Q: What does ωB97X-D3(BJ) give for gaseous Ir(CO)⁺ (triplet, cation of: carbonyliridium)?
A: The Ir–C distance is 1.867 Å.

Task: estimate the optB88-vdW//rev-vdW-DF2 result for CH2CHCC(ads) → CHCHCC(ads) + H(ads) on the Mo(110) surface (remark: not checked against measurements).
Answer: ΔE_rxn (species adsorbed separately) -0.32 eV

Task: estimate the r2SCAN+rVV10 result for a Si atom (in C2H6ClSi; bonded to 2 C and Cl, and to Ni of the surface) of reacted SiMe2Cl2 (split into C2H6ClSi (on Al and Ni) and Cl (on Al and Ni)) on bare NiAl(110) (coverage 1.08 per nm²) (remark: other products may be lower).
Answer: Si-C bond distance 1.88 Å, Si-Cl bond distance 2.24 Å, adsorbate–surface Si–Ni bond length 2.24 Å and vertical distance above the highest heavy atom of the adsorbate-free surface 2.2 Å

Q: What does ωB97M(2) with measured sublimation enthalpies and rev-vdW-DF2's formation energy of the solid give for the reaction Ni(Me-amd)2(g) + 3 SiH2I2(g) → NiSi(s) + 2 CH3NC(CH3)NCH2(g) + 2 SiHI3(g) + 3 H2(g) (Me-amd: N,N'-dimethylacetamidinate) (remark: the same calculation in ωB97M-V missed its lab check)?
A: The 298 K reaction enthalpy is 1.09 eV.

Task: estimate the rev-vdW-DF2 on r2SCAN+rVV10 geometries result for single Na atom on free-standing monolayer 1H-WS2 with a single W vacancy (remark: the same calculation in r2SCAN+rVV10 missed its lab check).
Answer: Eb at the lowest-energy site, relative to the free atom (positive = bound) 2.69 eV, saddle-point energy for passing through, measured from the free-atom limit -1.52 eV, energy of the lowest-energy site referenced to the adatom on the pristine sheet -1.93 eV and energy at the through-sheet saddle point with respect to an adatom on the defect-free sheet -0.76 eV

Task: estimate the optB88-vdW//rev-vdW-DF2 result for SiH3N(CH3)2 adsorbed on Ru/Si-terminated CsCl-type RuSi(110) (remark: the same calculation in rev-vdW-DF2 missed its lab check).
Answer: adsorption energy ΔE_ads (exothermic negative) -1.94 eV and formation energy ΔEf with respect to gaseous CH4, NH3, SiH4 and H2 -0.36 eV

Q: What does r²SCAN give for a vacancy of O in monoclinic HfO2 in P21/c (on the O site with 3 Hf neighbours at a mean 2.08 Å, net spin 1 μB at charge +1 and 0 μB at charge 0, in a metastable form at charge 0) (remark: the host also self-traps holes; such barriers missed their lab check, and real ones can be far lower)?
A: The ΔEb for hole capture, q = 0 (classical, from potential energy curves along the configuration coordinate) is 1.46 eV and the hole capture barrier from Marcus theory (initial charge state 0) is 1.52 eV.

Task: estimate the HSE06 result for H in an interstitial position in tungstenite (WS2) in P6_3/mmc (2H polytype, at the measured lattice, charge 0, Cs symmetry).
Answer: H–S bond length at the defect 1.411 Å

Task: estimate the scalar-relativistic r2SCAN result for the Be + Mo system (two neutral atoms in free space) (lowest electronic state found, head-on collision, by centre-of-mass energy) (remark: not checked against measurements).
Answer: distance of closest approach at 1000 eV 0.3529 Å and distance of closest approach at 3000 eV 0.211 Å

Task: estimate the ωB97M-V//ωB97X-D3(BJ) result for gaseous Mn(MeCp)(CO)3 (name: tricarbonyl(methylcyclopentadienyl)manganese).
Answer: Mn 3d character of the orbital vacated on vertical ionization 70 %, C 2p character of the orbital vacated on vertical ionization 16 %, O 2p character of the orbital vacated on vertical ionization 12 % and RMS radius of the orbital vacated by vertical ionization 1.5 Å

Q: What does r2SCAN+rVV10//rev-vdW-DF2 give for cyclo[CH2CH2CH2CHCH] adsorbed on Co(0001) (remark: the same calculation in rev-vdW-DF2 missed its lab check on binding energies)?
A: The harmonic Gibbs free energy of adsorption at 10 Pa and 200 °C is -0.06 eV, the harmonic Gibbs free energy of adsorption at 10 Pa and 300 °C is 0.22 eV and the harmonic Gibbs free energy of adsorption at 10 Pa and 400 °C is 0.49 eV.

Q: What does HSE06 on r2SCAN geometries give for an interstitial Al atom in organosilicate glass (SiCOH) with one methyl per three Si atoms (charge +2, Fermi level at mid-gap, mean over cells' lowest sites) (remark: not checked against measurements; the glass is a bond-switching model)?
A: The solution energy relative to an isolated Al atom is -0.54 eV.

Q: What does r2SCAN-D4/SMD//B3LYP-D4 give for F⁻ attack on Si(OH)3–OB(OH)2 with Si–O bond rupture in water (molecular model of borosilicate glass) (3 further explicit waters, etchant at 1 mol/L, associative path) (remark: this method missed its lab check; the change with temperature is unreliable)?
A: The lg(k/s⁻¹) per bond from Eyring theory at 80 °C and c(etchant) = 1 mol/L is 5.6.

Task: estimate the r2SCAN+rVV10 result for the 180° domain wall on (010) in polar orthorhombic (Pca21) ZrO2 (with the tetragonal pattern kept and the polar layers in register, strained across the polar axis by -1.5% along a and 0% along b) (remark: not checked against measurements).
Answer: EDW 287 mJ/m², rigid-wall hopping barrier for one step, O staying in its cation tetrahedron 34.1 mJ/m², field that eliminates the Peierls barrier for rigid wall motion at 0 K, with oxygen retained in its cation tetrahedron 2.4 MV/cm, polarization step across the wall, oxygen staying in its cation tetrahedron 112.0 μC/cm2 and expansion normal to the domain wall 6 pm

Q: What does HSE06+rVV10 on r2SCAN+rVV10 geometries give for one Ga atom on a free-standing pristine PtS2 monolayer with the octahedral 1T structure (remark: not checked against measurements; a trap on the path costs more to leave)?
A: The permeation barrier across the sheet, referenced to the landing site is 2.39 eV.

Q: What does r2SCAN+rVV10 give for polar Pca2₁ Hf0.5Zr0.5O2 containing La on 6.25% of cation sites together with compensating O-site vacancies on 1.56% of O sites ((001) film at -3% biaxial strain, one quasi-random Hf15Zr15La2O63 cell, uniform polarization reversal with the polar and spacer layers swapping roles) (remark: this method missed its lab check; real films switch at far lower fields)?
A: The intrinsic coercive field from the maximum slope of the switching path, forward is 12.1 MV/cm and the backward intrinsic coercive field (maximum-slope estimate from the switching path) is 5.8 MV/cm.

Task: estimate the r2SCAN+rVV10 result for HF-covered MgO(100) (8.5 HF/nm², initially bare) (1.41 nm² cell) (remark: a rebuilt layer, which a real surface needn't reach; from a provisional projection).
Answer: mean F-Mg ICOHP for added fluorine bonded to 3 Mg -1.23 eV and mean F-Mg bond order (ICOBI) for added F bonded to 3 Mg 0.10

Q: What does HSE06 (partly with r2SCAN force constants) + T-matrix and Boltzmann transport give for a substitutional Ga atom in diamond cubic Si in Fd-3m (charge -1, no free-carrier scattering, 1e20 defects/cm³, 300 K, relaxation-time approximation) (remark: the same calculation in r2SCAN missed its lab check on dopants that give free carriers)?
A: The vibrational frequency below which modes carry 50% of the phonon heat flux is 1.7 THz and the phonon MFP at 50% thermal conductivity accumulation is 1700 nm.

Task: estimate the r2SCAN molecular dynamics result for a recoiling Si atom in Si3N4 (β-Si3N4 structure, bonded to 4 N, 182-atom cell at 0 K, kicked along [-0.11 -0.13 0.24 1], 23° from pointing at a bonded neighbour, on a line that passes 0.7 Å from the N atom 1.6 Å ahead, one trajectory after a recoil of 56.3 eV).
Answer: recoil atom kinetic energy after 3.44 fs 42.40 eV, recoil atom kinetic energy after 5.25 fs 27.64 eV, recoil atom kinetic energy after 7.31 fs 21.82 eV, recoil atom kinetic energy after 11.27 fs 18.83 eV, recoil atom kinetic energy after 16.33 fs 13.44 eV and recoil atom kinetic energy after 24.73 fs 1.79 eV

Task: estimate the r2SCAN + transition-state theory result for H_i in a-In-Ga-Zn-O (In:Ga:Zn = 2:2:1) (mean over sites) (remark: a learned potential made the glass; not checked against measurements).
Answer: log₁₀ Γ (Γ in s⁻¹), minimum-barrier O-to-O proton hop, charge +1, T = 100 °C 5.2, log₁₀ Γ (Γ in s⁻¹), minimum-barrier O-to-O proton hop, charge +1, T = 250 °C 7.3 and log₁₀ Γ (Γ in s⁻¹), minimum-barrier O-to-O proton hop, charge +1, T = 400 °C 8.6

Q: What does B2GP-PLYP-D3(BJ)//ωB97X-D3(BJ) give for the gas-phase dissociative electron attachment e⁻ + ZrCl(NMe2) → ZrCl⁻ + NMe2 (remark: not checked against measurements; a ground state's spin is unsure; spin-contaminated)?
A: The thermochemical threshold at 0 K is 3.11 eV.

Task: estimate the binary-encounter-Bethe (BEB) theory on Hartree-Fock orbitals with an ωB97M-V threshold result for gaseous SiCl(NH2)3 (name: triaminochlorosilane) (remark: not checked against measurements).
Answer: total electron impact ionisation cross-section at 70 eV 13.3 Å², total electron impact ionisation cross-section at 100 eV 13.0 Å², total electron impact ionisation cross-section at 200 eV 10.4 Å², total electron impact ionisation cross-section at 500 eV 6.08 Å² and total electron impact ionisation cross-section at 1000 eV 3.68 Å²

Task: estimate the r2SCAN + spin-orbit coupling result for Ca2InN in Cmcm (r2SCAN structure, axes a < c < b).
Answer: Sharvin conductance per unit area through the (001) plane 0.192 ×10¹⁵ S/m², Sharvin conductance per unit area through the (100) plane 0.324 ×10¹⁵ S/m², Sharvin conductance per unit area through the (010) plane 0.0290 ×10¹⁵ S/m², Sharvin conductance per unit area through the (110) plane 0.319 ×10¹⁵ S/m², Sharvin conductance per unit area through the (101) plane 0.296 ×10¹⁵ S/m² and Sharvin conductance per unit area through the (011) plane 0.188 ×10¹⁵ S/m²

Q: What does LDA on r2SCAN+rVV10 geometries give for a substrate-free film of 6 cation layers cut parallel to (10-10) from a wurtzite-type AlN crystal (P63mc) (2×1 cell, with 2 HCl taken up on each face per 31 Å² cell) (remark: not checked against measurements; sensitive to the arrangement of H)?
A: The absolute value of the vacuum-level discontinuity across the film is 0.00 eV.

Task: estimate the r2SCAN+rVV10 result for tricarbonyl(1,3-cyclohexadiene)ruthenium adsorbed on a full inhibitor layer of aniline (bound by aniline → C6H6N* + ½ H2; 1.9 per nm²), less one molecule per cell, on clean ruthenium (0001) surface (1.57 nm² cell).
Answer: shortest adsorbate–surface C–Ru distance (C of the adsorbate, Ru of the surface) 2.01 Å, height of the precursor Ru atom above the topmost heavy atom of the undisturbed layer 0.1 Å and net charge of the adsorbed molecule by Bader charge analysis -1.70 e

Q: What does CCSD(T)//ωB97X-D3(BJ) give for the gas-phase ion-pair formation e⁻ + n-Si4H10 → Si2H5⁺ + Si2H5⁻ + e⁻ (parent molecule: tetrasilane) (remark: not checked against measurements)?
A: The thermochemical threshold at 0 K is 8.97 eV.

Q: What does r2SCAN + defect scattering theory give for a substitutional Cu impurity at the Ru site in RuAl in Pm-3m (remark: not checked against measurements)?
A: The specific residual resistivity (dilute limit) is 3.56 μΩ cm per at.%.

Task: estimate the r2SCAN+rVV10 result for the reaction Si2H6(g) → Si2H5* + H* (dissociative adsorption) at the two atoms of one dimer (bare Si and bare Si) on adsorbate-free Si(001)-2×1 with one Ge atom on the nearest crystallographically similar top site not bonded to the site (2.36 nm² cell).
Answer: length of the newly formed Si-Si bond in the product 2.34 Å and length of the newly formed H-Si bond in the product 1.49 Å

Task: estimate the HSE06 on r2SCAN+rVV10 geometries result for yttrium-doped tetragonal Hf0.5Zr0.5O2 (space group P42/nmc) with Y on 6.25% of its cation sites and compensating vacancies on 1.56% of its O sites (clamped to the polar phase's (111) plane at -1% biaxial strain, in its own lowest orientation, one quasi-random Hf15Zr15Y2O63 cell) (remark: the same calculation in r2SCAN+rVV10 missed its lab check).
Answer: relative energy (polar Pca2_1 film = 0) 15.5 meV per formula unit

Task: estimate the ωB97X-D3(BJ) result for the protolytic elimination of HN(CH3)2 from SiH3N(CH3)2 + N2H4 to form SiH3NHNH2 in the gas phase.
Answer: entropy change from separated reactants to the transition state on the singlet potential energy surface at 298 K and 1 bar -178.7 J/(mol K) and ΔE_ZPE (singlet TS minus separated reactants) -2.6 kJ mol⁻¹

Q: What does r2SCAN on r2SCAN+rVV10 geometries give for a missing Ga atom at the 180° domain boundary on (10-10) in wurtzite-phase GaN (the zigzag inversion boundary IDB*, charge -3, one defect per 99 Å² of wall, wall moving held flat) (remark: not checked against measurements; uncorrected for its images' field, which can attract the wall)?
A: The energy barrier for the DW to step through the point defect, easy direction of motion is 2.056 eV, the Eb (wall step through the defect, harder direction) is 3.009 eV, the ΔE_barrier for the DW to pass the defect, overall, easier direction is 4.090 eV and the overall energy barrier for the domain wall to pass the defect, harder direction is 4.161 eV.

Q: What does CCSD(T)//ωB97X-D3(BJ) give for the gas-phase ion-pair formation e⁻ + Nb(OMe) → Nb⁺ + OCH3⁻ + e⁻ (remark: not checked against measurements; an atom's spin-orbit lowering may be too small)?
A: The thermochemical threshold at 0 K is 9.54 eV.